Simulation summary

formula & system & method & remark & result \\
\hline
short-circuited TiN(111)/Hf$_{0.5}$Zr$_{0.5}$O$_2$(001)/TiN(111) capacitor with a polar Pca2_1 film and Ti-terminated electrodes & 8 cation planes thick, ordered alloy, rock-salt TiN strained to fit the film, single domain, polarization counted from cubic fluorite, with Sn in place of all the outermost cations at its top interface, polarized away from the top interface & r2SCAN+rVV10 & not checked against measurements; an interface reacted; the film became distorted at an interface & out-of-plane zero-field polarization of the structure in the film's middle (counted from cubic fluorite) 28.5 μC/cm²; electric displacement field in the film's middle 23.4 μC/cm²; out-of-plane strain in the film's middle (relative to the bulk at the same in-plane lattice) 0.6 % \\
short-circuited metal-insulator-metal stack (metal: Rh(111), insulator: wurtzite Al$_{0.86}$Sc$_{0.14}$N(0001)) & monodomain ferroelectric 8 cation layers thick, fcc Rh strained to be commensurate with it, less abundant cation ordered into zigzag chains, sharp interfaces & r2SCAN+rVV10 & not checked against measurements & out-of-plane zero-field polarization of the structure in the film's middle (counted from the layered hexagonal structure) 123.6 μC/cm²; electric displacement field in the film's middle 123.8 μC/cm²; out-of-plane strain in the film's middle (relative to the bulk at the same in-plane lattice) 0.0 %; mean out-of-plane polar cation-anion offset in the bulk 0.56 Å \\